Q: What does binary-encounter-Bethe (BEB) theory on Hartree-Fock orbitals with an ωB97M-V threshold give for gaseous InMe2(CH2SiMe3) (name: dimethyl(trimethylsilylmethyl)indium) (remark: not checked against measurements)?
A: The ⟨σ$_{ion}$ v⟩ for Maxwellian electrons at kT_e = 2 eV is 6.5e-16 m³/s, the ⟨σ$_{ion}$ v⟩ for Maxwellian electrons at kT_e = 3 eV is 5e-15 m³/s, the ⟨σ$_{ion}$ v⟩ for Maxwellian electrons at kT_e = 5 eV is 3.2e-14 m³/s and the ⟨σ$_{ion}$ v⟩ for Maxwellian electrons at kT_e = 10 eV is 1.7e-13 m³/s.

Task: estimate the binary-encounter-Bethe (BEB) theory on Hartree-Fock orbitals with an ωB97M-V threshold result for gaseous GeMe3(vinyl) (name: trimethyl(vinyl)germane) (remark: not checked against measurements).
Answer: ⟨σ$_{ion}$ v⟩ for Maxwellian electrons at kT_e = 2 eV 3.7e-16 m³/s, ⟨σ$_{ion}$ v⟩ for Maxwellian electrons at kT_e = 3 eV 3.2e-15 m³/s, ⟨σ$_{ion}$ v⟩ for Maxwellian electrons at kT_e = 5 eV 2.2e-14 m³/s and ⟨σ$_{ion}$ v⟩ for Maxwellian electrons at kT_e = 10 eV 1.2e-13 m³/s

Task: estimate the binary-encounter-Bethe (BEB) theory on Hartree-Fock orbitals with an ωB97M-V threshold result for gaseous TiClI (name: chloroiodotitanium) (remark: not checked against measurements; Hartree-Fock's electronic state may differ from DFT's; may be too high, from the shift of the highest orbital).
Answer: ⟨σ$_{ion}$ v⟩ for Maxwellian electrons at kT_e = 2 eV 1.3e-15 m³/s, ⟨σ$_{ion}$ v⟩ for Maxwellian electrons at kT_e = 3 eV 7.6e-15 m³/s, ⟨σ$_{ion}$ v⟩ for Maxwellian electrons at kT_e = 5 eV 3.5e-14 m³/s and ⟨σ$_{ion}$ v⟩ for Maxwellian electrons at kT_e = 10 eV 1.3e-13 m³/s

Task: estimate the binary-encounter-Bethe (BEB) theory on Hartree-Fock orbitals with an ωB97M-V threshold result for gaseous Ru(C6H6)(C4H6) (name: (benzene)(butadiene)ruthenium) (remark: not checked against measurements; Hartree-Fock's electronic state may differ from DFT's).
Answer: ⟨σ$_{ion}$ v⟩ for Maxwellian electrons at kT_e = 2 eV 1.6e-15 m³/s, ⟨σ$_{ion}$ v⟩ for Maxwellian electrons at kT_e = 3 eV 9.3e-15 m³/s, ⟨σ$_{ion}$ v⟩ for Maxwellian electrons at kT_e = 5 eV 4.7e-14 m³/s and ⟨σ$_{ion}$ v⟩ for Maxwellian electrons at kT_e = 10 eV 2.1e-13 m³/s